Simulation summary

At the GGA-PBEsol level, Rb2LiCdF6 (space group Fm-3m, #225) shows a calculated band gap of 0.00 eV.
At the HSE level, a (010) slab of In2F3 (space group C2/m, #12) (8.6-Å-thick slab) shows a calculated band gap of 2.36 eV.
According to HSE, a (110) slab of RhSn4 (space group I41/acd, #142) (6.6-Å-thick slab) has a calculated band gap of 0.00 eV.
According to LAK, Te2As2Se (space group R-3m) has a calculated band gap of 0.67 eV. In experiments on Te2As2Se (amorphous), the optical gap is 0.89 eV (optical absorption edge).
According to r²SCAN, a (100) slab of Sr2CdAs2 (space group Cmc21, #36) (8.8-Å-thick slab) has a calculated band gap of 0.73 eV.
According to r2SCAN0, ordered CsMgZn3As1.5P1.5 (space group C2, #5) has a calculated band gap of 2.03 eV.
According to HSE, ordered W0.2Mo0.8Ge2 (space group Fmmm, #69) has a calculated band gap of 0.00 eV.
At the HSE level, a (100) slab of PtSnSe (space group Pca21, #29) (6.3-Å-thick slab) shows a calculated band gap of 0.49 eV.